With HSEsol, we obtain for Tc replacing Zn in B4 zinc oxide (energetically preferred configuration in each charge state) (remark: not checked against measurements) a relaxation volume (charge +3, Fermi level at the valence band top) of 16.2 Å³, a relaxation volume (charge +3, Fermi level at the conduction band bottom) of 23.2 Å³, a slope of the formation energy with tensile biaxial strain in the (001) plane (charge +3, Fermi level at the valence band top) of -257 meV/% and a slope of the formation energy with tensile strain under uniaxial stress along [100] (charge +3, Fermi level at the valence band top) of -70 meV/%.
Calculations on randomly distributed substitutional Si on Al sites in Al1 Ir1 (Pm-3m) (Al-site fraction 6%, overall site fraction 2.8/100) with r²SCAN on PBEsol geometries yield a density of states at the Fermi level of 0.32 states/(eV atom).